DFT results

HSE06 on r2SCAN geometries predicts that a Zn atom (bonded to 4 O; to 5 O without the defect; 3.35 Å from the defect) at interstitial H (charge -1; as a hydroxyl; nearest metals Ga at 2.2 Å, Zn at 2.4 Å, In at 2.7 Å, Ga at 2.8 Å and Zn at 2.9 Å) in amorphous InGaZnO4 with a low mass density of 5.53 g cm⁻³ (remark: such values missed their lab check; a learned potential made the glass; metals trap two of the electrons, and in HSE06 such forms are almost never as stable as charge +1; includes a lasting rearrangement of the glass) has a nuclear quadrupole coupling constant C_Q of ⁶⁷Zn of 12.7 MHz.
LAK on r2SCAN geometries gives a Zn atom (bonded to 5 O; 3.54 Å from the defect) at an O vacancy (charge 0; the missing O was bonded to 1 In, 1 Ga and 2 Zn; nearest metals Ga at 1.7 Å, Zn at 1.7 Å, Zn at 1.9 Å, In at 2.8 Å and Ga at 3.5 Å) in amorphous In-Ga-Zn oxide (In:Ga:Zn = 1:3:6) (remark: such values missed their lab check; a learned potential made the glass) a nuclear quadrupole coupling constant C_Q of ⁶⁷Zn of -14.5 MHz.
r²SCAN predicts that a Zn atom (bonded to 4 O at 1.89 to 2.08 Å) in amorphous mixed oxide of indium, gallium and zinc in the atomic proportions 4:2:3 (defect-free, quenched sample 2) (remark: such values missed their lab check; a learned potential made the glass) has a nuclear quadrupole coupling constant C_Q of ⁶⁷Zn of -32.6 MHz and an EFG asymmetry parameter η of 0.57.
HSE06 on r2SCAN geometries gives a Zn atom (bonded to 4 O at 1.89 to 2.31 Å) in amorphous In-Zn oxide (In:Zn = 1:5) (defect-free, quenched sample 2) (remark: such values missed their lab check; a learned potential made the glass; the sign means little, as η is near 1) a nuclear quadrupole coupling constant C_Q of ⁶⁷Zn of 36.4 MHz.
r²SCAN gives a Zn atom (bonded to 4 O at 1.94 to 2.01 Å) in amorphous Ga-Zn-O with Ga:Zn = 1:5 (defect-free, quenched sample 1) (remark: such values missed their lab check; a learned potential made the glass) a nuclear quadrupole coupling constant C_Q of ⁶⁷Zn of 21.4 MHz and an EFG asymmetry parameter η of 0.68.
r²SCAN gives a Zn atom (bonded to 4 O; 3.81 Å from the defect) at an O vacancy (charge +2; the missing O was bonded to 1 In, 1 Ga and 2 Zn; nearest metals Zn at 2.0 Å, Ga at 2.1 Å, In at 2.3 Å, Zn at 2.8 Å and Zn at 3.0 Å) in amorphous mixed oxide of indium, gallium and zinc in the atomic proportions 5:1:6 (remark: such values missed their lab check; a learned potential made the glass; the sign means little, as η is near 1) a nuclear quadrupole coupling constant C_Q of ⁶⁷Zn of -21.5 MHz and an EFG asymmetry parameter η of 0.95.
HSE06 on r2SCAN geometries predicts that a Zn atom (bonded to 4 O; 3.34 Å from the defect) at an O vacancy (charge +2; the missing O was bonded to 4 Zn; nearest metals Zn at 2.1 Å, Zn at 2.4 Å, Zn at 2.5 Å, Zn at 2.9 Å and Ga at 3.0 Å) in amorphous Ga-Zn-O with Ga:Zn = 1:2 (remark: such values missed their lab check; a learned potential made the glass; includes a lasting rearrangement of the glass) has a nuclear quadrupole coupling constant C_Q of ⁶⁷Zn of 18.1 MHz.
HSE06 on r2SCAN geometries predicts that a Zn atom (bonded to 4 O; 3.40 Å from the defect) at an O vacancy holding one H (charge +1; as H on metal; the missing O was bonded to 1 Ga and 3 Zn; nearest metals Ga at 1.7 Å, Zn at 1.9 Å, Zn at 2.5 Å, Zn at 2.6 Å and Zn at 3.2 Å) in amorphous mixed oxide of indium, gallium and zinc in the atomic proportions 1:1:4 (remark: such values missed their lab check; a learned potential made the glass; includes a lasting rearrangement of the glass) has a nuclear quadrupole coupling constant C_Q of ⁶⁷Zn of 18.8 MHz.
HSE06 on r2SCAN geometries predicts that a Zn atom (bonded to 5 O at 1.93 to 2.48 Å) in amorphous In-Zn oxide (In:Zn = 1:1) (defect-free, quenched sample 3) (remark: such values missed their lab check; a learned potential made the glass) has a nuclear quadrupole coupling constant C_Q of ⁶⁷Zn of -23.3 MHz.
HSE06 on r2SCAN geometries predicts that a Zn atom (bonded to 5 O; 2.44 Å from the defect) at interstitial H (charge +1; as a hydroxyl; nearest metals Ga at 2.2 Å, Zn at 2.4 Å, Zn at 2.5 Å, Zn at 2.6 Å and Ga at 2.7 Å) in amorphous Ga-Zn-O with Ga:Zn = 1:1 (remark: such values missed their lab check; a learned potential made the glass) has a nuclear quadrupole coupling constant C_Q of ⁶⁷Zn of 12.4 MHz.
HSE06 on r2SCAN geometries predicts that a Zn atom (bonded to 4 O; 3.62 Å from the defect) at an O vacancy holding one H (charge +1; as H on metal; the missing O was bonded to 2 Ga and 1 Zn; nearest metals Ga at 1.8 Å, Zn at 2.0 Å, Ga at 2.5 Å, Zn at 3.1 Å and Ga at 3.3 Å) in amorphous Ga-Zn-O with Ga:Zn = 2:1 (remark: such values missed their lab check; a learned potential made the glass) has a nuclear quadrupole coupling constant C_Q of ⁶⁷Zn of 26.8 MHz.
LAK on r2SCAN geometries gives a Zn atom (bonded to 4 O; 2.55 Å from the defect) at interstitial H (charge +1; as a hydroxyl; nearest metals Zn at 2.2 Å, Zn at 2.4 Å, Ga at 2.4 Å, Zn at 2.5 Å and Zn at 2.5 Å) in amorphous mixed oxide of indium, gallium and zinc in the atomic proportions 1:3:2 (remark: such values missed their lab check; a learned potential made the glass) a nuclear quadrupole coupling constant C_Q of ⁶⁷Zn of 34.8 MHz.
LAK on r2SCAN geometries gives a Zn atom (bonded to 4 O; 3.13 Å from the defect) at interstitial H (charge +1; as a hydroxyl; nearest metals Zn at 2.2 Å, Zn at 2.4 Å, Zn at 2.5 Å, Ga at 2.5 Å and In at 2.7 Å) in amorphous mixed oxide of indium, gallium and zinc in the atomic proportions 1:1:2 (remark: such values missed their lab check; a learned potential made the glass) a nuclear quadrupole coupling constant C_Q of ⁶⁷Zn of 19.8 MHz.
LAK on r2SCAN geometries predicts that a Zn atom (bonded to 4 O at 1.89 to 2.06 Å) in amorphous mixed oxide of indium, gallium and zinc in the atomic proportions 4:1:1 (defect-free, quenched sample 1) (remark: such values missed their lab check; a learned potential made the glass; the sign means little, as η is near 1) has a nuclear quadrupole coupling constant C_Q of ⁶⁷Zn of 20.7 MHz.
LAK on r2SCAN geometries predicts that a Zn atom (bonded to 4 O; 2.56 Å from the defect) at interstitial H (charge -1; as H on metal; nearest metals Zn at 1.8 Å, In at 1.8 Å, Ga at 2.3 Å, Zn at 2.6 Å and In at 3.5 Å) in amorphous mixed oxide of indium, gallium and zinc in the atomic proportions 3:1:2 (remark: such values missed their lab check; a learned potential made the glass; usually not the lowest form at this charge) has a nuclear quadrupole coupling constant C_Q of ⁶⁷Zn of 21.7 MHz.
r²SCAN predicts that a Zn atom (bonded to 4 O at 1.96 to 2.05 Å) in amorphous In-Zn-O with In:Zn = 2:1 (defect-free, quenched sample 2) (remark: such values missed their lab check; a learned potential made the glass) has a nuclear quadrupole coupling constant C_Q of ⁶⁷Zn of 9.0 MHz and an EFG asymmetry parameter η of 0.46.
LAK on r2SCAN geometries predicts that a Zn atom (bonded to 5 O; 3.33 Å from the defect) at interstitial H (charge -1; as a hydroxyl; nearest metals Zn at 2.3 Å, Zn at 2.4 Å, Zn at 2.5 Å, Zn at 2.7 Å and Zn at 2.9 Å) in amorphous In-Zn-O with In:Zn = 1:3 (remark: such values missed their lab check; a learned potential made the glass; it may ionize in a larger cell; metals trap two of the electrons, and in HSE06 such forms are almost never as stable as charge +1; includes a lasting rearrangement of the glass) has a nuclear quadrupole coupling constant C_Q of ⁶⁷Zn of 27.4 MHz.
HSE06 on r2SCAN geometries gives a Zn atom (neighbours O at 2.06, 2.07, 2.10 and 2.22 Å; H at 1.72 Å; nearest metal Zn at 3.02 Å; 1.72 Å from the defect) at interstitial H (charge -1; as H on metal; nearest metals Zn at 1.7 Å, In at 2.0 Å, In at 3.0 Å, Zn at 3.1 Å and In at 3.5 Å) in amorphous In-Ga-Zn oxide (In:Ga:Zn = 5:1:3) (remark: such values missed their lab check; a learned potential made the glass; usually not the lowest form at this charge; the sign means little, as η is near 1) a nuclear quadrupole coupling constant C_Q of ⁶⁷Zn of -16.3 MHz and an EFG asymmetry parameter η of 0.99.
r²SCAN gives a Zn atom (bonded to 4 O; 3.54 Å from the defect) at interstitial H (charge +1; as a hydroxyl; nearest metals Zn at 2.6 Å, In at 2.7 Å, Zn at 2.8 Å, In at 2.9 Å and In at 3.2 Å) in amorphous In-Zn-O with In:Zn = 5:1 (remark: such values missed their lab check; a learned potential made the glass; the sign means little, as η is near 1) a nuclear quadrupole coupling constant C_Q of ⁶⁷Zn of 10.2 MHz and an EFG asymmetry parameter η of 0.94.
LAK on r2SCAN geometries gives a Zn atom (bonded to 5 O; 2.95 Å from the defect) at interstitial H (charge -1; as a hydroxyl; nearest metals Zn at 2.5 Å, In at 2.7 Å, In at 2.8 Å, Ga at 2.9 Å and Zn at 2.9 Å) in amorphous mixed oxide of indium, gallium and zinc in the atomic proportions 2:2:1 (remark: such values missed their lab check; a learned potential made the glass; it may ionize in a larger cell; metals trap two of the electrons, and in HSE06 such forms are almost never as stable as charge +1; includes a lasting rearrangement of the glass) a nuclear quadrupole coupling constant C_Q of ⁶⁷Zn of -26.9 MHz.
r²SCAN gives a Zn atom (bonded to 4 O; 3.61 Å from the defect) at interstitial H (charge +1; as a hydroxyl; nearest metals Ga at 2.3 Å, Ga at 2.5 Å, Zn at 2.7 Å, Ga at 3.3 Å and In at 3.3 Å) in amorphous mixed oxide of indium, gallium and zinc in the atomic proportions 2:1:2 (remark: such values missed their lab check; a learned potential made the glass; includes a lasting rearrangement of the glass) a nuclear quadrupole coupling constant C_Q of ⁶⁷Zn of 17.4 MHz and an EFG asymmetry parameter η of 0.56.
r²SCAN gives a Zn atom (bonded to 4 O; to 5 O without the defect; 3.36 Å from the defect) at an O vacancy (charge 0; the missing O was bonded to 1 In and 2 Ga; nearest metals In at 1.6 Å, Ga at 1.7 Å, Ga at 2.9 Å, In at 3.1 Å and Zn at 3.4 Å) in amorphous In-Ga-Zn oxide (In:Ga:Zn = 1:2:1) (remark: such values missed their lab check; a learned potential made the glass; includes a lasting rearrangement of the glass; the sign means little, as η is near 1) a nuclear quadrupole coupling constant C_Q of ⁶⁷Zn of 35.0 MHz and an EFG asymmetry parameter η of 0.90.